An indium substitutional on tin (In_Sn) (next to 4 Sn) in Sn₂SiGe₃ [P3m1, #156] (1 in every 12 substituted) was studied in DFT-PBE, where its a equals 4.196 angstrom, its c equals 21.31 angstrom, its average nearest-neighbor distance at the 4-coordinate dopant site equals 2.777 angstrom and its relative change in mean atomic volume equals -0.419 %.

Within DFT-PBEsol, a cobalt substitutional on nickel (Co_Ni) in CaF2-type nickel disilicide (25% Co-doped) is found to have an a of 5.354 angstrom, an average nearest-neighbor distance at the 8-coordinate dopant site of 2.301 angstrom and a relative change in mean atomic volume of -2.002 %.